Calculated properties

| formula | system | method | remark | out-of-plane IR intensity per cell [km/mol] |
|---|---|---|---|---|
| Q³ α-cristobalite SiO2(101) surface (4.9 SiOH nm⁻²) | band of the bend of OH bonded to Si (mixed with the Si-O stretch of OH bonded to Si; the higher in wavenumber of 2 such; one mode per cell) at the reacting site after the step Hf-O-H* + SiCl4 → Hf-O-SiCl3* + HCl (earlier: HfCl4 binds at O-H and loses Cl as HCl, then H2O replaces the grafted group's Cl with OH, releasing HCl (three times)), 1.6 nm² cell | r²SCAN+rVV10 | not checked against measurements; the product may have lower forms | 4.2 |